DFT results

Formula; Space group; Functional; Result; measured
ordered Hf0.75Ti0.25O2; No. 10; DFT-r2SCAN; "ρ 8.268 g/cc; average distance from each atom to its closest neighbor 2.029 Å; a 4.755 Å; b lattice parameter 3.157 Å; cell length c 9.517 Å; ∠(a, c) of the conventional cell 90.33 °"; -
hafnium monosilicide; No. 63; DFT-PBE; "ρ 8.536 g/cc; average distance from each atom to its closest neighbor 2.723 Å; a 3.741 Å; b lattice parameter 6.457 Å; cell length c 6.655 Å; average distance from the Hf site to its 10 nearest neighbors 3.046 Å"; HfSi (FeB type, Pnma): density 10.27 g/cm³